Task: estimate the LDA result for the (010) surface of yttrium nickel germanide (Y2NiGe6) (Amm2, #38) (5.9 Å thick layer) (remark: doubtful: it includes the strain energy of another functional's geometry).
Answer: surface energy per unit area 1.38 J m-2

Q: What does r2SCAN give for Au on the Ir site (next to 12 Ir) in intermetallic CrIr7 (Fm-3m, #225) (1 of 28 replaced) (remark: doubtful)?
A: The net μ_spin per cell is 8.13 μB.

Task: estimate the LDA result for C2GaGeTa4 (P-6m2, #187).
Answer: density of states within about 0.4 eV of the Fermi energy 0.394 states/eV per atom

Q: What does HSEsol give for a (100) thin film of intermetallic Ti2Pt2In (thickness t ≈ 7 Å (ordered-cell indices), Cu substitution at the outermost Pt sites) (remark: doubtful)?
A: The electron work function is 4.03 eV.

Q: What does HSE06 give for a neutral vacant O site in Ba3O6Se (R-3, #148) (30-atom supercell)?
A: The theoretical maximum gap around the Fermi energy is 3.310 eV and the theoretical gap between the highest occupied and lowest unoccupied levels is 3.310 eV.

Task: estimate the PBEsol result for a neutral Ta-on-Ti antisite defect (next to 6 Ta, 4 Ti and 4 W) in intermetallic Ti5Ta5W2 (C2/m, #12) (36-atom supercell).
Answer: density of states within about 0.4 eV of the Fermi energy 1.349 states/eV per atom

Task: estimate the M05-2X result for a neutral Zr-on-Hf antisite defect in Hf2S4Se2Zr (P-3m1, #164) (36-atom supercell).
Answer: theoretical maximum gap around the Fermi energy 3.213 eV and theoretical gap between the highest occupied and lowest unoccupied levels 3.213 eV

Task: estimate the r²SCAN+SOC result for the (100) surface of lanthanum titanium aluminum germanide (LaTiAlGe2) (I-4m2, #119) (6.1 Å thick layer).
Answer: density of states within about 0.2 eV of the Fermi energy 0.707 states/eV per atom

Q: What does r²SCAN+D3(BJ)-ATM give for F substituting for O (2-fold site) in RbIO3 (Pmn21) (1 in 24)?
A: The substitution energy E_sub is -0.62 eV.

Task: estimate the PBEsol result for a neutral Si vacancy (site 2 of 8) in SnGe2Si4 (R3m) (42-atom cell, from the pure elements) (remark: doubtful: it relaxed to a cell whose proportions differ from the given one's by over 8%).
Answer: ΔEf 0.95 eV

Q: What does r²SCAN+rVV10 give for Cl on the Se site in a sheet of Se2Te (1 of 24 replaced) (remark: doubtful)?
A: The electron work function is 4.73 eV.

Task: estimate the PBEsol result for the (100) surface of Ca2CuFeO3S (P4/nmm, #129) (9.4 Å thick layer).
Answer: density of states within about 0.2 eV of the Fermi energy 0.274 states/eV per atom, spin polarisation of the electronic states near the Fermi level -66.18 % and largest on-site spin moment 3.522 μB

Task: estimate the HSE06 result for a neutral vacant Hf site (site 2 of 4) in CHf4N5Ti2 (P1, #1) (supercell size: 24 atoms, reference: pure elements) (remark: doubtful: it includes the strain energy of another functional's geometry).
Answer: ΔEf 3.03 eV

Q: What does r2SCAN give for the (11-20) surface of Nb2W3Mo4 (P-3m1) (4.5 Å film)?
A: The electron work function is 4.39 eV.

Task: estimate the PET-MAD-S 1.6 (machine-learned potential) result for CdZn3S4 (Cm).
Answer: ΔHf -0.95 eV/atom

Task: estimate the PBEsol result for a neutral Cu vacancy (site 1 of 2) in MgCu2P2O8 (C2) (52-atom cell) (remark: doubtful: two programs disagree under PBEsol).
Answer: net μ_spin per cell 5 μB